Calculated properties

scandium niobate (C2/c) by r2SCAN → electronic permittivity 5.16, lowest optical vibration at Γ 124 cm⁻¹, highest vibration at Γ, with the longitudinal shift 851 cm⁻¹
BiNbO4 (P-1) by r2SCAN → electronic permittivity 5.76, lowest optical vibration at Γ 48 cm⁻¹, highest vibration at Γ, with the longitudinal shift 884 cm⁻¹
SrLa3MgAlO8 (Amm2) by r2SCAN → electronic permittivity 4.25, lowest optical vibration at Γ 50 cm⁻¹, highest vibration at Γ, with the longitudinal shift 751 cm⁻¹
Ba3SrLa8F32 (P1) by PBE0 → electronic permittivity 2.53, lowest optical vibration at Γ 53 cm⁻¹, highest vibration at Γ, with the longitudinal shift 454 cm⁻¹